{"formula": "tetragonal HfPd5In4", "sg": "No. 123", "xc": "r2SCAN", "interband imaginary permittivity ε″ at 3 eV": 9.9, "interband imaginary permittivity ε″ at 5 eV": 9.0}
{"formula": "hexagonal CeNiZn", "sg": "No. 189", "xc": "r2SCAN", "colour parameter L*": 79, "a* value": 3, "b* value": -1, "chroma in the CIE L*a*b* colour space": 3}
{"formula": "MgHgSi2As4", "sg": "I-4", "xc": "r2SCAN", "abs(C_Q) for As [MHz]": 118, "maximum arsenic nuclear quadrupole resonance (NQR) frequency [MHz]": 62.2}
{"formula": "tetragonal BaLaAu2", "sg": "No. 123", "xc": "r2SCAN", "number of electrons in occupied 5p states per Ba atom": 6.0, "Ba 5p-band center vs. E_F (occupied states) [eV]": -14.37, "number of electrons in occupied 5d states per La atom": 2.4, "La 5d-band center vs. E_F (occupied states) [eV]": -2.52, "number of electrons in occupied 4f states per La atom": 0.2, "La 4f-band center vs. E_F (occupied states) [eV]": -2.45}
{"formula": "monoclinic Sr2PdCu", "sg": "No. 11", "xc": "r2SCAN", "minimum Pd–Cu interatomic distance [Å]": 2.61, "minimum Sr–Cu interatomic distance [Å]": 3.14}
{"formula": "hexagonal LuScO3", "sg": "No. 194", "xc": "r2SCAN", "E_form [eV per atom]": -3.80}
{"formula": "Fe5O2F8", "sg": "P21/c", "xc": "r²SCAN+U", "E_form [eV per atom]": -2.32}
{"formula": "cubic Sr2ErReO6", "sg": "No. 225", "xc": "r2SCAN", "maximum oxygen nuclear quadrupole resonance (NQR) frequency [MHz]": 0.239}
{"formula": "orthorhombic CePtH5", "sg": "No. 44", "xc": "r2SCAN", "E_hull [meV/atom]": 0.0, "cohesive energy E_c [eV per atom]": 3.57, "ρ_calc [g/cm³]": 7.85, "E_form (SOC) [eV per atom]": -0.521}
{"formula": "Na3Pu2VSe6", "sg": "C2/m", "xc": "r2SCAN", "calculated band gap of the insulating spin channel [eV]": 2.95}
{"formula": "rhombohedral CsTlCl2", "sg": "No. 166", "xc": "r²SCAN+rVV10 shifted to the HSE06 gap", "direct-transition absorption onset at α = 1 × 10⁴ cm⁻¹ [eV]": 4.82, "calculated excess of the optical onset over the energy gap [eV]": 0.40, "direct-transition absorption onset at α = 10 × 10⁴ cm⁻¹ [eV]": 5.26, "direct absorption coefficient at 589 nm [per μm]": 0.00, "photovoltaic efficiency limit of a 0.5 μm film from direct optical transitions [%]": 0.0}
{"formula": "orthorhombic TaNbMo4", "sg": "No. 65", "xc": "r2SCAN", "interband imaginary permittivity ε″ at 0.5 eV": 44, "interband imaginary permittivity ε″ at 0.75 eV": 43, "interband imaginary permittivity ε″ at 1 eV": 44, "interband imaginary permittivity ε″ at 1.25 eV": 37, "interband imaginary permittivity ε″ at 1.5 eV": 31, "interband imaginary permittivity ε″ at 2 eV": 25}